We ran optB86b-vdW on Ge substituting for Ga in SrGa2B2O7 [R32] (25% Ge) and found that its calculated max. energy gap near EF is 2.462 eV and its calculated energy gap between occupied and unoccupied states is 0.000 eV.
When a neutral vacant O site in cubic ZnN2O6 [Pa-3] (36-atom simulation cell) is calculated with DFT (PBEsol), the calculated max. energy gap near EF is 2.817 eV and the calculated energy gap between occupied and unoccupied states is 2.817 eV.